Computed values

We ran DFT (LDA) on Al$_3$AsSb$_2$ [P3m1, No. 156] (remark: without LO-TO splitting) and found that its top optical phonon is 360 cm-1.